First-principles data

crystal	system	functional	remark	core-level O 1s binding-energy shift (relative to its element's mean in the defect-free film) [eV]
amorphous InGaZnO4 of low density (5.53 g/cm³)	O atom (neighbours Zn at 1.98 Å (which has 4 O), In at 2.11 Å (6 O), In at 2.13 Å (6 O), Zn at 2.19 Å (5 O)), defect-free, quenched sample 1	HSE06 ΔSCF on r2SCAN geometries	not checked against measurements; a learned potential made the glass	-0.47